{"formula": "interstitial hydrogen in amorphous InGaZnO4", "case": "mean over 3 sites with 1 Ga around the site", "xc": "HSE06", "remark": "a learned potential made the glass; not checked against measurements; in r2SCAN it would probably ionise first at some sites", "lowest barrier for a single H hop between metal atoms, charge state -1 [eV]": 0.69}